crystal & space group & case & theory & ionization energy [eV] \\
\hline
orthorhombic Li$_{3}$BrI$_{2}$ & Imm2, no. 44 & (100) face, 10.9 Å slab & HSE12s & 7.31 \\